Computed values

CsCl-type RuAl
functional: r2SCAN
remark: without LO-TO splitting
highest-frequency Γ mode without LO–TO splitting: 323 1/cm

Cu3Au-type Pt₃Pb
functional: PBEsol
remark: without LO-TO splitting
highest-frequency Γ mode without LO–TO splitting: 157 1/cm

Cd4 Pb1 S3 Se2 (C2/m)
functional: GW (G₀W₀@r2SCAN)
computed lowest direct band-gap energy E_dir: 1.674 eV

O5 Se1 Sr1 Zn1 (C2/c)
functional: r2SCAN
mean atomic volume: 12.2 A^3/atom

In2GaAsPSb (Cm), +1.12% shear strain between [100] and [010]
functional: PBEsol
lowest optical phonon frequency at Γ (imaginary shown as negative): 45.56 1/cm

ordered In₀.₂₅Ga₀.₅Al₀.₂₅As (Amm2), under uniaxial strain of -3% in the [100] direction
functional: LDA
mean atomic volume: 23.2 A^3/atom

C2 Hf1 Si1 (P6₃mc)
functional: LDA
hole effective mass (harmonic mean over directions): 0.349 m_e

Co6 Mn1 Si4 V1 (C2/m), lattice parameters set to MnVCo₆Ga₄ values
functional: BLYP
average DOS within approximately ±0.4 eV of the Fermi level: 0.739 states/eV per atom
spin polarization near EF: 4.22 %
maximum atom-resolved spin moment: 3.127 Bohr magnetons

MoWAu10 (C2/m)
functional: HSE06
computed E_gap: 0.00 eV

Cu2 Si1 Ti1 (P4/mmm)
functional: PBEsol
E_f: -0.34 eV atom⁻¹

Mg1 O1 S5 V2 (Cm)
functional: PBEsol
remark: doubtful: the cell and its end members may not have kept one structure
enthalpy of mixing ΔH_mix from the C2/m end members MgV₂O₆ and MgV₂S₆: 42.23 meV atom⁻¹

Al2 S3 (Cc)
functional: PBEsol
direction-averaged optical dielectric constant: 5.134
isotropically averaged refractive index n(λ → ∞): 2.266

Li4 Sb2 Sr1 (R3̄m), +3% shear deformation between [11̄00] and [0001]
functional: HSE06
computed lowest direct band-gap energy E_dir: 2.046 eV
energy relative to the unstrained structure: 1.312 meV atom⁻¹
shear stress: 0.604 GPa

ordered Cd₀.₂₅Hg₀.₅Mg₀.₂₅Te (I4̄)
functional: DD-RSH-CAM+SOC
computed E_gap: 1.05 eV

Ge1 N4 Pb1 Si1 (Imma)
functional: HSE06
computed lowest direct band-gap energy E_dir: 1.258 eV

In1 O2 Sb1 (R3̄m)
functional: HSE06
remark: without LO-TO splitting
highest-frequency Γ mode without LO–TO splitting: 540 1/cm